DFT results

At the DFT-PBEsol level, CdHgSeTe (P3m1) shows a min. optical phonon freq. at Γ (imag. as negative) of 23.97 cm^-1. At the PET-OMat-S (machine-learned potential) level, ScTaV4 (F-43m) shows a min. optical phonon freq. at Γ (imag. as negative) of 67.48 cm^-1. According to PET-OMat-S (machine-learned potential), Al2TeS (R-3m) has a min. optical phonon freq. at Γ (imag. as negative) of 89.09 cm^-1. According to rev-vdW-DF2, SnS (tin(II) sulfide) (P6_3mc) (in the PbS lattice) has a min. optical phonon freq. at Γ (imag. as negative) of 32.74 cm^-1. At the DFT (LDA) level, antifluorite rubidium sulphide (-3% (001) biaxial strain) shows a min. optical phonon freq. at Γ (imag. as negative) of 85.44 cm^-1 and a mean electronic dielectric constant ε∞ of 3.417. At the MEAM (force field) level, CoCu3 (Cmmm) shows a min. optical phonon freq. at Γ (imag. as negative) of 111.2 cm^-1. According to PET-MAD-S 1.6 (machine-learned potential), SnZnTe2 (P-4m2) has a min. optical phonon freq. at Γ (imag. as negative) of 30.30 cm^-1. At the DFT-r2SCAN level, VCo2Al (Fm-3m) shows a min. optical phonon freq. at Γ (imag. as negative) of 238.8 cm^-1. According to DFT-PBEsol, Sc3Ga5BAl3N12 (P31m) (-1% (10-10) biaxial strain) has a min. optical phonon freq. at Γ (imag. as negative) of 85.18 cm^-1. At the PET-OMat-S (machine-learned potential) level, LuCrGe2 (Cmcm) shows a min. optical phonon freq. at Γ (imag. as negative) of -94.04 cm^-1. At the DFT-PBEsol level, GeSi5N8 (I-4) (+3% (100) biaxial strain) shows a min. optical phonon freq. at Γ (imag. as negative) of 216.4 cm^-1, a mean electronic dielectric constant ε∞ of 5.021 and a polarization-averaged long-wavelength refractive index of 2.241. According to optB88-vdW, GeBi2Te4 (R-3m) (-3% (0001) biaxial strain) has a min. optical phonon freq. at Γ (imag. as negative) of 30.15 cm^-1. According to DFT-PBEsol, a 2D slab of Sn2GeSe6 (both in-plane lattice constants changed by +1.5%) has a min. optical phonon freq. at Γ (imag. as negative) of 56.37 cm^-1. At the optB88-vdW level, NbSbBr (R3m) shows a min. optical phonon freq. at Γ (imag. as negative) of 52.79 cm^-1. According to PET-OMat-S (machine-learned potential), t-hafnium dioxide has a min. optical phonon freq. at Γ (imag. as negative) of 54.34 cm^-1. At the DFT (LDA) level, TlInSe3 (R3m) shows a min. optical phonon freq. at Γ (imag. as negative) of 28.40 cm^-1.